Calculated properties

ωB97M-V//ωB97X-D3(BJ) run on gaseous Ir(Me-amd)(cod), name: (1,5-cyclooctadiene)(N,N'-dimethylacetamidinato)iridium (remark: more diffuse functions might bind the anion more; the ion is at best metastable) finished: √⟨r²⟩ of the excess-electron orbital at the anion's equilibrium structure = 2.8 Å
ωB97M-V//ωB97X-D3(BJ) run on gaseous Sn(SiCl3)Cl3, name: trichloro(trichlorosilyl)tin finished: √⟨r²⟩ of the excess-electron orbital at the anion's equilibrium structure = 2.5 Å
ωB97M-V//ωB97X-D3(BJ) run on gaseous Ga(NCO)3, name: tris(isocyanato)gallium finished: √⟨r²⟩ of the excess-electron orbital at the anion's equilibrium structure = 2.1 Å
ωB97M-V//ωB97X-D3(BJ) run on gaseous AlMe2(SiCl3), name: dimethyl(trichlorosilyl)aluminium finished: √⟨r²⟩ of the excess-electron orbital at the anion's equilibrium structure = 2.2 Å
ωB97M-V//ωB97X-D3(BJ) run on gaseous Al(O)Me, name: methyloxoaluminium finished: √⟨r²⟩ of the excess-electron orbital at the anion's equilibrium structure = 2.3 Å